compound  system  theory  remark  result
hydrogen interstitial (H_i) in amorphous InGaZnO4  168-atom cell, configuration 5  HSE06 (relaxed in HSE06) + transition-state theory with r²SCAN prefactors  a learned potential made the glass; the activation energy is too high, to judge by measurements  activation energy of the defect's diffusivity (charge +1, 100 to 400 °C) 1.18 eV; log10 of the diffusivity's Arrhenius prefactor in cm²/s (charge +1, 100 to 400 °C) -2.1
formation of [Sb(C2H4NO2)(OH)2(H2O)] from [Sb(OH)3] and C2H5NO2 in aqueous solution  ligand, in any protonation state: glycinate  PBE0-D3(BJ)/SMD//B3LYP-D4 with 12 explicit outer waters  not checked against measurements, and ωB97M-V/SMD's mean absolute error on binding constants is 1.8 log units; a species may have a lower form  log10 of the equilibrium constant at 25 °C -5.0